According to transition-state theory on optB88-vdW//r2SCAN+rVV10 (no better than guessing on published processes), the initial uptake of tricarbonyl(cycloheptatriene)molybdenum after the inhibitor butylphosphonic acid (100 Pa; a layer with a one-molecule gap in each cell wherever it stays) on bare TiN(100) surface versus an amorphous SiO2 surface with 4.1 OH per nm² (precursor at 10 Pa) (remark: r2SCAN+rVV10 missed its lab check on sticking probabilities; first steps on ideal surfaces, not a film's selectivity; one patch of a glass that a learned potential made; the slab has a lower form; this approach missed its lab check on selectivity; uptake on SiO2 may be too high; uptake on TiN(100) is rough) has a log10 of the uptake rate on TiN(100) over that on SiO2 (150 °C) of -31.2, a log10 of the uptake rate on TiN(100) over that on SiO2 (250 °C) of -25.7 and a log10 of the uptake rate on TiN(100) over that on SiO2 (350 °C) of -22.0.